Computed values

rev-vdW-DF2 run on bare tetragonal SrTiO3(001), TiO2-ended, ordered monolayer of the phosphonic acid C12H27O3P (R-PO(OH)2 → RPO3H* + H*, R = dodecyl, H* on a surface anion), molecular coverage 2.2 nm⁻², 2 per periodic cell (remark: this kind of calculation missed its lab check; such tilts were far too large) finished: mean polar angle of the tail axes w.r.t. the surface normal = 67.5 deg
r2SCAN+rVV10 run on hydrogenated amorphous silicon carbide (SiC:H) with 42% H (modelled as Si40C44H60), reaction Si-C + CH3OH → Si-OCH3 + H-C of one molecule with one Si-C bond, at one 1.86 Å bond picked as typical, with the attacked Si bonded to 1 H and 3 C, and the leaving C to 4 Si at angles of 95°, 104° and 109° to the bond, in the product (remark: the glass is a bond-switching model) finished: Si–C distance for the scissile bond (attacked to departing atom) = 2.99 Å, Si–O distance (attacked atom to the molecule's O) = 1.65 Å, separation of the migrating hydrogen from the molecule-derived oxygen = 2.15 Å, distance between the leaving-group carbon and the transferring hydrogen = 1.08 Å
r2SCAN molecular dynamics run on GaN (space group P6₃mc), N primary knock-on atom (PKA), hexagonal wurtzite lattice, struck atom bound to 4 gallium atoms, cell of 192 atoms at 0 K, a single 20.6 eV recoil in the [0.19 0.81 -1 0.17] direction, 14° from heading straight for a bonded atom, initial line of flight missing the gallium atom 1.9 Å ahead by 0.5 Å finished: t(E_pot,max) = 99.4 fs, PKA displacement magnitude Δr at maximum E_pot = 3.20 Å, minimum Ga–Ga pair separation r_min attained in the simulation box = 2.31 Å, closest approach between any gallium atom and any nitrogen atom in the cell = 1.22 Å, minimum N–N pair separation r_min attained in the simulation box = 1.31 Å
RPBE//rev-vdW-DF2 run on the reaction CH3OH* → CH3* + OH* on Mo(110) precovered with 5.3 Cl per nm², 1.12 nm² cell (remark: a structure isn't fully relaxed; a lower path, on which other bonds change too, may exist) finished: activation energy from the adsorbed reactant = 1.40 eV, transition-state energy referenced to the vapour-phase reactant = 1.44 eV, ΔETS relative to the clean surface (gas-phase reference for both) = 0.47 eV
PBEsol run on antipolar orthorhombic (Pbca) HfO2 with N on 3.12% of the anion sites and F on 3.12% of the anion sites, stress-free, Hf32O60N2F2 cell (remark: not checked against measurements) finished: energy relative to the polar orthorhombic Pca2_1 phase = -15.5 meV per formula unit
PBEsol on HSE06 geometries run on C (space group Fd3̄m), substitutional Se dopant (Se_{C}), charge -1, spin 1/2, about Cs symmetry, nucleus: C with 4 C at 1.51 to 1.55 Å, 3.78 Å from the atom with the most spin, mean of 2 alike (remark: this charge is never the stable one; probably depends on the cell's size) finished: ¹³C isotropic hyperfine parameter a_iso = 23.3 MHz, anisotropic ¹³C HFC A_aniso (A∥ = A_iso + 2A_aniso) = 0.85 MHz, local spin population from Voronoi analysis = 0.011 electrons
HSE06 on r2SCAN geometries run on In-Ga-Zn oxide (amorphous, 2:1:2 metal atomic ratio), O atom (bonded to 3 In and 1 Zn at 2.06 to 2.19 Å), defect-free, melt-quenched sample 5 (remark: such values missed their lab check; a learned potential made the glass) finished: ¹⁷O NMR quadrupolar coupling parameter C_Q = -2.82 MHz
BEEF-vdW on rev-vdW-DF2 geometries run on clean Pt(111) single-crystal surface, ordered monolayer of the phosphonic acid C12H27O3P (R-PO(OH)2 → RPO3* + H2, R = dodecyl), molecular coverage 4.28 nm⁻², 2 per periodic cell (remark: not checked against measurements) finished: ΔE_rxn per molecule (vs uncoated surface + gas, negative if favourable) = -0.02 eV, work function Φ of the uncoated substrate = 5.92 eV
r2SCAN on HSE06 geometries run on ZB GaAs, C-on-As substitution next to the As vacancy (C_{As}–V_{As}), charge -1, spin 1/2, about C1 symmetry, nucleus: C with 4 Ga at 1.98 to 2.07 Å, part of the defect, 4.67 Å from the atom with the most spin (remark: this charge is never the stable one) finished: local spin population from Voronoi analysis = 0.002 electrons
optB88-vdW on rev-vdW-DF2 geometries run on clean rutile TiO₂(110), ordered monolayer of the thiol C7H8S (R-SH → RS* + H*, R = benzyl, H* on a surface anion), molecular coverage 2.61 nm⁻², 1 per periodic cell (remark: this kind of calculation missed its lab check; sensitive to the slab's thickness; such changes were mostly too negative) finished: vacuum level shift ΔE_vac on coating, excluding band bending = -0.58 eV
r2SCAN+rVV10 run on W(CO)6 adsorbed on Ge(100)-(2×1), with one H on each dimer atom, coverage 0.78 per nm², intact finished: nearest nonbonded approach of adsorbate W to surface H = 3.50 Å
r2SCAN run on amorphous In-Zn-O with In:Zn = 2:1, Zn atom (bonded to 4 O; 2.75 Å from the defect) at interstitial H (charge +1; as a hydroxyl; nearest metals In at 2.6 Å, In at 2.6 Å, In at 2.7 Å, Zn at 2.8 Å and Zn at 2.9 Å) (remark: such values missed their lab check; a learned potential made the glass) finished: C_Q (e²qQ/h) of ⁶⁷Zn = 19.8 MHz, EFG asymmetry parameter η = 0.49
PBEsol on r2SCAN+rVV10 geometries run on freestanding (100)-oriented Hf₀.₅Zr₀.₅O₂ thin film 6 cation layers thick, cut from the ferroelectric orthorhombic Pca2_1 phase, polar axis c, Hf and Zr in alternate planes, 1×2 cell, bare, doped with 1 Y for Hf and 1 interstitial H per 51 Å² cell, dopants in the middle layers (remark: not checked against measurements; the doped film is only metastable) finished: Y substitution energy, bixbyite Y₂O₃ and H₂O in, monoclinic HfO₂ out = 0.193 eV per Y
r2SCAN run on interstitial O at the (11-21)[1-100] symmetric tilt grain boundary in hcp Ti, boundary area 0.25 nm² per oxygen atom, laterally clamped tension normal to the boundary at 0 K, bicrystal with 36 sites, least width 5.1 Å, boundary spacing 13 Å, clean bicrystal length as gauge length, tension counted positive (remark: a lower structure of the boundary may exist; the cell's two boundaries interact; the boundary hardly binds this guest, so it's unlikely to reach this coverage; a rearranged structure's, as it has already given way in part) finished: normal stress σn (ε = 12%) = 14.5 GPa, normal stress σn (ε = 15%) = 16.1 GPa, normal stress σn (ε = 18%) = 17.4 GPa, normal stress σn (ε = 21%) = 16.2 GPa, normal stress σn (ε = 24%) = 17.2 GPa, normal stress σn (ε = 27%) = 17.8 GPa
RPBE//rev-vdW-DF2 run on reaction Ni(tmeda)Cl2* → Ni(CH3N(CH2)CH2CH2N(CH3)CH3)Cl2* + H* on Al/Ni-terminated NiAl(110) precovered with 21.9 Ni per nm², 1.64 nm² cell, tmeda: tetramethylethylenediamine (remark: may include the slab's own magnetism; the program warned about an electronic state; an adsorbed state may be short-lived; may be bound too weakly, as this method favours another spin) finished: activation energy from the adsorbed reactant = 0.95 eV
ωB97M-V//ωB97X-D3(BJ) run on gaseous GeCpCl2, name: dichloro(cyclopentadienyl)germanium (remark: not checked against measurements) finished: adiabatic electron affinity = 3.50 eV
RPBE//rev-vdW-DF2 run on reaction TaH2(NH2)Cp2* → TaH(NH2)Cp2* + H* on N-terminated ε-TaN(10-11) (remark: this method puts whole depositions too far uphill; an adsorbate's ring lies on the surface, and has nearly left its metal) finished: reaction energy at infinite separation of the adsorbed species = -0.18 eV
B3LYP-D4/C-PCM run on the second intermediate in the aqueous cleavage of the Si-O bond of Si(NH2)2(OH)-OSiH3 (a cluster model of silicon oxynitride) by HF with H3PO4, 3 further explicit waters, etchant at 1 mol/L, its parts already together, associative path; at this point: adduct finished: length of the Si–O bond to the leaving group = 1.636 Å, new-bond length d(Si–F) = 1.640 Å, entering group–reaction centre–leaving group bond angle = 117 deg
DD-r2SCAN run on monoclinic HfO₂ (space group P2₁/c), In-on-Hf substitution next to a Lu-on-Hf substitution (In_{Hf}–Lu_{Hf}), spin magnetic moments of 1 and 0 μB in charge states -1 and -2, respectively, metastable in charge state -2 (remark: one charge is never the lowest (negative U); the pair isn't bound at some charges; from an extrapolated curve; such values missed their lab check) finished: Franck–Condon shift dFC in charge state -1, from the geometry of charge state -2 = 1.19 eV, HR factor, q = -1, starting at the q = -2 geometry = 37
r2SCAN molecular dynamics run on bare amorphous InGaZnO₄ plus 6.0 HCl/nm², recoil ejection of Cl from the surface, outward normal impulse on the chlorine atom, bound to 1 surface zinc atom and recessed 0.59 Å from the highest atom, recoil energy 5.093 eV, one trajectory in a 1.16 nm² cell at 0 K (remark: a learned potential made the glass) finished: upward displacement of the Cl atom at 101.8 fs = 3.51 Å
rev-vdW-DF2 run on Ru(EtCp)2 adsorbed on Ru(0001) precovered with 7.5 CO per nm², 1.59 nm² of surface per periodic cell finished: minimum adsorbate–surface C–Ru distance = 2.29 Å, longest intra-adsorbate C-C bond length = 1.53 Å, longest ruthenium-carbon bond length in the adsorbate = 2.22 Å, C-H bond length of the adsorbed species = 1.14 Å
r2SCAN run on amorphous Ga-Zn-O with Ga:Zn = 5:1, O atom (bonded to 3 Ga at 1.85 to 1.95 Å) (the higher in coupling of 2 such), defect-free, melt-quenched sample 8 (remark: such values missed their lab check; a learned potential made the glass) finished: ¹⁷O NMR quadrupolar coupling parameter C_Q = 5.43 MHz, EFG asymmetry parameter η = 0.25
r2SCAN with HSE06 band edges run on Al₃InAs₄ (space group P4̄3m), Si-on-Al substitution (Si_{Al}), alloy with ordered site occupancies (remark: this method missed its lab check) finished: (+/-) transition level above the valence band = 2.02 eV, (+/-) transition level below the conduction band = 0.13 eV
r2SCAN on r2SCAN+rVV10 geometries run on uncovered (111) face of copper, C atom (bonded to 3 H and Cl) of intact adsorbed CH3Cl, 1.14 nm⁻² coverage finished: net Bader charge of the carbon atom in the ground state = 0.04 e, final-state Bader charge of C, including the core-hole charge = -0.98 e, change in adsorbate Bader electron population from the ground state to the core-hole state (overestimates electron transfer) = 0.66
r2SCAN run on In-Ga-Zn oxide (amorphous, 2:3:1 metal atomic ratio), O atom (bonded to 2 In and 2 Ga; to 1 In and 2 Ga without the defect; 3.02 Å from the defect) at an O vacancy (charge +2; the missing O was bonded to 1 In and 2 Ga; nearest metals Ga at 1.9 Å, Ga at 2.3 Å, In at 2.5 Å, In at 3.0 Å and Ga at 3.2 Å) (remark: such values missed their lab check; a learned potential made the glass) finished: ¹⁷O NMR quadrupolar coupling parameter C_Q = -2.47 MHz, EFG asymmetry parameter η = 0.13
HSE06 run on wurtzite ZnO, C-on-O substitution (C_{O}), spin magnetic moments of 0 and 1 μB in charge states +6 and +5, respectively, metastable in charge state +6 (remark: one charge is never the lowest (negative U); an unsure charge correction) finished: (6+/5+) transition level above the valence band = 0.88 eV, (6+/5+) transition level below the conduction band = 1.66 eV
HSE06-D3(BJ)//r2SCAN+rVV10 run on hydrogen-terminated silicon (111) with one Si-H bond per top-layer atom, etch step (*Si)GeF3 → *SiF + GeF2(g) (GeF2 leaving), computational cell spanning 1.15 nm² in the surface plane (remark: r2SCAN+rVV10 missed its lab check on desorption) finished: net energy change of the reaction ending in isolated products = 0.55 eV
HSE06 run on alpha-quartz SiO₂ (space group P3₂21), O vacancy next to a H interstitial defect (V_{O}–Hᵢ), spin magnetic moments of 1 and 0 μB in charge states 0 and -1, respectively, metastable in charge state 0 (remark: one charge is never the lowest (negative U); other motions may carry the capture; the carrier moves to other atoms on the way, and a lower barrier may exist; one vibration describes it poorly; such barriers missed their lab check, and real ones can be far lower) finished: non-radiative hole-capture barrier by Marcus theory, starting from charge state -1 = 0.76 eV
HSE06 on r2SCAN geometries run on amorphous Ga-Zn-O with Ga:Zn = 1:5, O atom (bonded to 1 Ga and 3 Zn; 3.83 Å from the defect) at interstitial H (charge +1; as a hydroxyl; nearest metals Zn at 2.4 Å, Zn at 2.5 Å, Zn at 2.6 Å, Zn at 2.6 Å and Ga at 2.8 Å) (remark: such values missed their lab check; a learned potential made the glass) finished: ¹⁷O NMR quadrupolar coupling parameter C_Q = -2.50 MHz
LAK on r2SCAN geometries run on amorphous In-Ga-Zn oxide (In:Ga:Zn = 1:2:1), O atom (bonded to 2 In, 1 Ga and 1 Zn; 3.21 Å from the defect) at an O vacancy with one H 3.9 Å away (charge -1; as H on metal; the missing O was bonded to 2 Ga and 1 Zn; the metals nearest to the vacant site are Ga at 1.3 Å, Ga at 2.1 Å, In at 2.1 Å, Ga at 3.3 Å and Ga at 3.4 Å) (remark: such values missed their lab check; a learned potential made the glass; metals trap two of the electrons, and in HSE06 such forms are almost never as stable as charge +1) finished: ¹⁷O NMR quadrupolar coupling parameter C_Q = -1.61 MHz
B3LYP-D4/C-PCM with no outer waters run on monocation [Ru(C₂HO₄)(H₂O)₅]⁺ in water solution, octahedral, singlet, ligand bound by 1 carboxyl O, protonated at carboxyl O; ligand, in any protonation state: oxalate finished: Ru–O(carboxyl) bond length = 2.072 Å, minimum Ru–O(H2O) bond distance = 2.132 Å, maximum Ru–O(water) bond length = 2.150 Å
HSE06 run on Al₄Sb₃As (space group P4̄3m), Hf-on-Al substitution (Hf_{Al}), ordered alloy, elemental reference states for all atomic chemical potentials (remark: a hybrid suits this metal reservoir poorly; not checked against measurements) finished: defect formation energy E^f for a mid-gap Fermi level = 1.21 eV, q minimizing the formation energy E_f(q) at EF = Eg/2 above the VBM = 1 e, E_f(q = +1, EF = E_VBM) = 0.50 eV, E_f(q = 0, EF = E_VBM) = 1.60 eV